{"formula": "cesium dodecaborate", "sg": "Fm-3, no. 202", "xc": "r2SCAN meta-GGA", "hole self-trapping energy [eV]": 0.74, "separation between the STH level and the top of the valence band [eV]": 1.75}
{"formula": "K3Na3LiAl3Ge2O12", "sg": "P1, no. 1", "xc": "r2SCAN meta-GGA", "hole self-trapping energy [eV]": 1.40, "separation between the STH level and the top of the valence band [eV]": 3.00}
{"formula": "barium iodide", "sg": "P42/mnm, no. 136", "xc": "r2SCAN meta-GGA", "hole self-trapping energy [eV]": 0.73, "separation between the STH level and the top of the valence band [eV]": 2.28}
{"formula": "LiTl2In3F12", "sg": "P21/c, no. 14", "xc": "r2SCAN+rVV10", "hole self-trapping energy [eV]": 1.47, "separation between the STH level and the top of the valence band [eV]": 3.03}
{"formula": "Na3BO4", "sg": "P21/c, no. 14", "xc": "r2SCAN meta-GGA", "hole self-trapping energy [eV]": 1.58, "separation between the STH level and the top of the valence band [eV]": 3.26}
{"formula": "Mg3Zn15Ge2F40", "sg": "Pm, no. 6", "xc": "r2SCAN meta-GGA", "hole self-trapping energy [eV]": 1.76, "separation between the STH level and the top of the valence band [eV]": 3.35}
{"formula": "barium dititanate", "sg": "C2, no. 5", "xc": "r2SCAN meta-GGA", "hole self-trapping energy [eV]": 0.68, "separation between the STH level and the top of the valence band [eV]": 1.75}
{"formula": "lanthanum hafnate pyrochlore", "xc": "r2SCAN meta-GGA", "hole self-trapping energy [eV]": 0.59, "separation between the STH level and the top of the valence band [eV]": 1.76}
{"formula": "SiOSe", "sg": "Pnma, no. 62", "xc": "r2SCAN+rVV10", "hole self-trapping energy [eV]": 0.12, "separation between the STH level and the top of the valence band [eV]": 0.51}
{"formula": "strontium lanthanum gallate", "sg": "Cmcm, no. 63", "xc": "r2SCAN meta-GGA", "hole self-trapping energy [eV]": 0.69, "separation between the STH level and the top of the valence band [eV]": 2.05}
{"formula": "BeWO4", "sg": "P6422", "xc": "r2SCAN meta-GGA", "hole self-trapping energy [eV]": 0.62, "separation between the STH level and the top of the valence band [eV]": 1.38}
{"formula": "BiBO3", "sg": "Cc", "xc": "r2SCAN meta-GGA", "hole self-trapping energy [eV]": 0.47, "separation between the STH level and the top of the valence band [eV]": 1.36}
{"formula": "rubidium iodate", "sg": "R3m, no. 160", "xc": "r2SCAN meta-GGA", "hole self-trapping energy [eV]": 0.24, "separation between the STH level and the top of the valence band [eV]": 1.65}
{"formula": "K2SbOF5", "sg": "P31, no. 144", "xc": "r2SCAN+rVV10", "hole self-trapping energy [eV]": 1.36, "separation between the STH level and the top of the valence band [eV]": 2.97}
{"formula": "A-neodymium oxide", "xc": "r2SCAN meta-GGA", "hole self-trapping energy [eV]": 0.49, "separation between the STH level and the top of the valence band [eV]": 1.41}